First-principles data

At the optB88-vdW//rev-vdW-DF2 level, *IrF2 + *H → *IrF + *HF on Ir(100) (remark: the same calculation in rev-vdW-DF2 missed its lab check) shows an activation energy relative to the separately adsorbed reactants of 0.53 eV.
According to r2SCAN+rVV10//rev-vdW-DF2, the reaction CH2CH* + O* → C2H2* + OH* on Rh(100) (remark: the same calculation in rev-vdW-DF2 missed its lab check; a lower path, on which other bonds change too, may exist) has an activation energy relative to the separately adsorbed reactants of 1.24 eV.
At the optB88-vdW//rev-vdW-DF2 level, the surface reaction RuF5* + AlH3* ⟶ AlH3F* + RuF4* on the Al/Ru-terminated RuAl(110) slab (remark: the same calculation in rev-vdW-DF2 missed its lab check; a lower minimum lies just before the saddle; the top lies below the separated reactants or products) shows an activation energy relative to the separately adsorbed reactants of -0.17 eV.